DFT results

(100) Al₅PSb₄ surface (No. 82), 19.0 Å thin film by PBEsol -> CBM depth below vacuum 4.41 eV
(010) KRbC₂ surface (No. 62), 8.6 Å thin film by r2SCAN+D3(BJ)-ATM -> CBM depth below vacuum 0.51 eV
(010) InSb₂Se surface (No. 2), 20.9 Å thin film by PBEsol (remark: doubtful: the cells may differ in a second way, such as a distortion that only some of them made, so their differences needn't come from the stated change) -> CBM depth below vacuum 4.19 eV
(010) Al₄GaP₄As surface (No. 8), 7.8 Å thin film by TM -> CBM depth below vacuum 4.29 eV